Computed values

At the r2SCAN on HSE06 geometries level, an indium-on-phosphorus antisite defect (In_P) in indium monophosphide (charge +2, spin 1, about C3v symmetry, nucleus: In with 4 P at 2.55 to 2.59 Å, 6.3 Å from the atom with the most spin, mean of 3 alike) (remark: the ground state is unsure) shows a net spin on the atom (in its Voronoi cell) of 0.011 electrons. At the HSE level, a niobium substitutional on hafnium next to a lanthanum substitutional on hafnium (Nb_Hf–La_Hf) in baddeleyite-type hafnium(IV) oxide (charge +1, spin 1/2, about C1 symmetry, nucleus: Nb with 7 O at 1.87 to 2.27 Å, part of the defect, 4.62 Å from the atom with the most spin) shows a net spin on the atom (in its Voronoi cell) of 0.000 electrons. According to HSE, a magnesium substitutional on silicon next to an aluminum substitutional on silicon (Mg_Si–Al_Si) in 4H-carborundum (4H polytype, charge -1, spin 1, on the hexagonal site of Si and the quasi-cubic site of Si, about Cs symmetry, nucleus: Si with 4 C at 1.82 to 1.90 Å, 1.82 Å from the atom with the most spin, mean of 2 alike) has a net spin on the atom (in its Voronoi cell) of 0.005 electrons, a net s spin on the atom (in its PAW sphere) of -0.003 electrons, a net p spin on the atom (in its PAW sphere) of -0.008 electrons and a net d spin on the atom (in its PAW sphere) of 0.011 electrons. According to r2SCAN on HSE06 geometries, a silicon substitutional on aluminum next to a gallium substitutional on aluminum (Si_Al–Ga_Al) in α-aluminum(III) oxide (charge 0, spin 1/2, about C3 symmetry, nucleus: Si with 6 O at 1.81 to 1.82 Å, part of the defect, 2.9 Å from the atom with the most spin) (remark: this charge is never the stable one) has a net spin on the atom (in its Voronoi cell) of -0.001 electrons. According to DD-PBE0 on HSE06 geometries, Ta on Sn's site next to a vacancy of Sn in rutile SnO2 (P42/mnm) (charge -2, spin 1/2, about C1 symmetry, nucleus: Sn with 6 O at 2.06 to 2.08 Å, 3.57 Å from the atom with the most spin) has a net spin on the atom (in its Voronoi cell) of -0.001 electrons. At the PBEsol on HSE06 geometries level, a titanium substitutional on zirconium next to a fluorine substitutional on oxygen (Ti_Zr–F_O) in baddeleyite (zirconium(IV) oxide) (charge 0, spin 1/2, on the O site with 3 Zr at a mean 2.09 Å, about C1 symmetry, nucleus: Zr with 7 O at 2.06 to 2.29 Å, 3.38 Å from the atom with the most spin) shows a net spin on the atom (in its Voronoi cell) of 0.009 electrons. At the r2SCAN on HSE06 geometries level, Al on Si's site next to Al on Si's site in Si2N2O (Cmc21) (charge +1, spin 3/2, about C1 symmetry, nucleus: Si with 1 O at 1.61 Å and 3 N at 1.70 to 1.77 Å, 3.51 Å from the atom with the most spin) shows a net spin on the atom (in its Voronoi cell) of -0.005 electrons. At the PBEsol on HSE06 geometries level, an interstitial zinc atom (Zn_i) in zinc-blende SiGe (an ordered alloy, charge +1, spin 1/2, about Td symmetry, nucleus: Ge with 4 Si at 2.40 Å, 4.81 Å from the atom with the most spin, mean of 4 alike) (remark: another electronic state than HSE06's; not a gapped ground state in this method) shows a net spin on the atom (in its Voronoi cell) of 0.004 electrons. At the r2SCAN on HSE06 geometries level, an yttrium substitutional on hafnium (Y_Hf) in hafnium zirconate (#7) (polar orthorhombic phase, Hf and Zr in alternate (001) planes, charge 0, spin 1/2, about C1 symmetry, nucleus: Y with 7 O at 2.15 to 2.43 Å, part of the defect, 4.66 Å from the atom with the most spin) (remark: a lower, rearranged state exists; the defect's images may have set the spin's place) shows a net spin on the atom (in its Voronoi cell) of 0.003 electrons. At the DD-PBE0 on HSE06 geometries level, a chromium substitutional on gallium (Cr_Ga) in gallium monoarsenide (charge 0, spin 3/2, about C3v symmetry, nucleus: As with 4 Ga at 2.45 Å, 6.25 Å from the atom with the most spin, mean of 3 alike) shows a net spin on the atom (in its Voronoi cell) of 0.001 electrons. At the HSE level, a nitrogen substitutional on oxygen next to a calcium substitutional on yttrium (N_O–Ca_Y) in C-type yttrium sesquioxide (charge +1, spin 1/2, on the Y site with 6 O at a mean 2.28 Å, about C1 symmetry, nucleus: Y with 6 O at 2.18 to 2.52 Å, 3.36 Å from the atom with the most spin) shows a net spin on the atom (in its Voronoi cell) of 0.005 electrons, a net s spin on the atom (in its PAW sphere) of 0.001 electrons, a net p spin on the atom (in its PAW sphere) of 0.004 electrons, a net d spin on the atom (in its PAW sphere) of 0.003 electrons and a net f spin on the atom (in its PAW sphere) of 0.001 electrons. At the PBEsol on HSE06 geometries level, a titanium substitutional on gallium (Ti_Ga) in gallium monophosphide (charge -1, spin 1, about Td symmetry, nucleus: P with 3 Ga at 2.33 Å and 1 Ti at 2.45 Å, 2.45 Å from the atom with the most spin, mean of 4 alike) shows a net spin on the atom (in its Voronoi cell) of 0.035 electrons. At the HSE level, Te on O's site in α-quartz SiO2 (P3221) (charge +1, spin 1/2, about C1 symmetry, nucleus: Si with 3 O at 1.59 to 1.60 Å and 1 Te at 2.47 Å, 2.47 Å from the atom with the most spin, mean of 2 alike) shows a net spin on the atom (in its Voronoi cell) of 0.002 electrons, a net s spin on the atom (in its PAW sphere) of -0.003 electrons and a net p spin on the atom (in its PAW sphere) of -0.006 electrons. At the PBEsol on HSE06 geometries level, a germanium substitutional on lanthanum next to a germanium substitutional on lanthanum (Ge_La–Ge_La) in hexagonal lanthanum sesquioxide (#164) (charge -1, spin 1/2, about C1 symmetry, nucleus: La with 7 O at 2.33 to 2.88 Å, 3.81 Å from the atom with the most spin) (remark: this charge is never the stable one) shows a net spin on the atom (in its Voronoi cell) of 0.010 electrons. At the HSE level, selenium at a substitutional site next to gold at a substitutional site (Se_Si–Au_Si) in elemental silicon (charge +2, spin 1/2, about Cs symmetry, nucleus: Si with 4 Si at 2.34 to 2.37 Å, 6.08 Å from the atom with the most spin, mean of 2 alike) shows a net spin on the atom (in its Voronoi cell) of 0.035 electrons, a net s spin on the atom (in its PAW sphere) of 0.002 electrons, a net p spin on the atom (in its PAW sphere) of 0.013 electrons and a net d spin on the atom (in its PAW sphere) of 0.002 electrons. At the r2SCAN on HSE06 geometries level, a tungsten substitutional on gallium (W_Ga) in indium gallium zinc oxide (#10) (Ga and Zn ordered in rows, charge +1, spin 1, about Cs symmetry, nucleus: W with 5 O at 1.88 to 2.14 Å, part of the defect and with the most spin) shows a net spin on the atom (in its Voronoi cell) of 1.409 electrons. According to r2SCAN on HSE06 geometries, a technetium substitutional on indium (Tc_In) in bixbyite diindium trioxide (charge +3, spin 1/2, on the In site with 6 O at a mean 2.19 Å, about C2 symmetry, nucleus: Tc with 6 O at 1.78 to 2.18 Å, part of the defect and with the most spin) has a net spin on the atom (in its Voronoi cell) of 0.759 electrons. At the PBEsol on HSE06 geometries level, Ni on Al's site in wurtzite AlN (P63mc) (charge +1, spin 1, about C3v symmetry, nucleus: Ni with 4 N at 1.89 to 1.93 Å, part of the defect and with the most spin) (remark: may be spin-contaminated) shows a net spin on the atom (in its Voronoi cell) of 1.145 electrons. At the HSE level, a tin substitutional on hafnium (Sn_Hf) in zircon-type hafnium(IV) silicate (charge -1, spin 1/2, about D2d symmetry, nucleus: Sn with 8 O at 2.20 to 2.40 Å, part of the defect and with the most spin) (remark: this charge is never the stable one) shows a net spin on the atom (in its Voronoi cell) of 0.451 electrons, a net s spin on the atom (in its PAW sphere) of 0.679 electrons, a net p spin on the atom (in its PAW sphere) of 0.007 electrons and a net d spin on the atom (in its PAW sphere) of -0.001 electrons. According to r2SCAN on HSE06 geometries, oxygen at a substitutional site next to magnesium at a substitutional site (O_C–Mg_C) in carbon (#227) (charge -1, spin 1/2, about Cs symmetry, nucleus: C with 4 C at 1.50 to 1.56 Å, 1.5 Å from the atom with the most spin) has a net spin on the atom (in its Voronoi cell) of -0.011 electrons.